Simulation summary

PBEsol+D3(BJ) gives InGa3Te2Se2 in P3m1 (-4.5% biaxial strain in the (0001) plane, other dimensions held) a theoretical E_gap of 0.00 eV.
RPBE predicts that sodium lanthanum titanate in P4/mmm (-1% biaxial strain in the (110) plane) has a theoretical E_gap of 1.97 eV.
HSE06@PBE gives Li₂NaF₃ in I4/mmm (-2% uniaxial strain along [001]) a theoretical E_gap of 9.53 eV.
WC gives NiPtFe₂ in Pmmm (-1.6% biaxial strain in the (010) plane) a theoretical E_gap of 0.00 eV.